Crystal & Symmetry & observed & Method & Calculated band gap with spin-orbit coupling [eV] \\
\hline
Si3Ge & P-4m2 & - & dielectric-dependent hybrid r²SCAN & 0.83 \\
InP & F-43m & band gap 1.35 eV (cubic (-43m)) & dielectric-dependent hybrid r²SCAN & 1.56 \\
CdS & F-43m & band gap 2.4 eV (sphalerite) & HSE & 2.11 \\
ZnS & F-43m, No. 216 & band gap 3.7 eV (zincblende, 300 K) & r²SCAN+rVV10 & 2.69 \\